Within r²SCAN, an In atom (bonded to 5 O; to 6 O without the defect; 2.37 Å from the defect) at an O vacancy holding one H (charge -1; as H on metal; the missing O was bonded to 4 In; nearest metals In at 1.7 Å, In at 2.4 Å, In at 2.5 Å, In at 2.5 Å and Zn at 2.8 Å) in a-InZnO (In:Zn = 2:1) (remark: such values missed their lab check, which had only other elements; a learned potential made the glass; it may ionize in a larger cell; metals trap two of the electrons, and in HSE06 such forms are almost never as stable as charge +1; includes a lasting rearrangement of the glass) is found to have a quadrupole coupling C_Q of ¹¹⁵In of -65 MHz and a field-gradient asymmetry η of 0.58.

Within LAK on r2SCAN geometries, an In atom (bonded to 6 O; to 5 O without the defect; 2.71 Å from the defect) at interstitial H (charge -1; as a hydroxyl; nearest metals In at 2.5 Å, In at 2.7 Å, In at 2.7 Å, In at 2.7 Å and In at 2.8 Å) in a-InGaO (In:Ga = 2:1) (remark: such values missed their lab check, which had only other elements; a learned potential made the glass; metals trap two of the electrons, and in HSE06 such forms are almost never as stable as charge +1; includes a lasting rearrangement of the glass) is found to have a quadrupole coupling C_Q of ¹¹⁵In of 156 MHz.